Simulation summary

At the r²SCAN+U+rVV10 level, BiFeO4 (I41md) shows a largest local moment of 3.99 μB, a μ0M of 0.00 T and an energy of the lowest non-ferromagnetic order relative to the ferromagnetic state of -107 meV per magnetic atom.
At the DFT-HSE06 level, Sc6WN8 (R-3m) shows a computed Eg (direct) of 1.63 eV.